First-principles data

compound, symmetry, system, theory, IP [eV]
Sr2ZnO3, C2/c, "(001) surface, 11.8 Å film", PBEsol, 4.5